Computed values

compound  system  theory  calculated direct band gap [eV]
WSe2  sheet, two layers, parallel, Se over Se  HSE06@PBE  2.309
BiSnSbTe4  two-dimensional (2D) nanosheet, 180°-twisted bilayer, Te-on-Sb stacking  HSE06@PBE  0.725